Simulation summary

| compound | space group | functional | result |
|---|---|---|---|
| Mg3V6C2N6 | P-31m | r²SCAN | K0 214 GPa |
| full-Heusler MnFe2P | - | r²SCAN | mean atomic volume 10.7 Å3/atom |